Compound & Space group & Functional & Electron effective mass [m_e] \\
\hline
Ba3BiSb & P21/c & r2SCAN+rVV10 & 0.26 \\
RbK3(SeO4)2 & P-3m1 & r²SCAN & 0.54 \\
La2MoO5 & I4/m & r2SCAN+U & 2.40 \\
WMo3Te6Se2 & P-6m2 & r2SCAN+rVV10 & 0.46 \\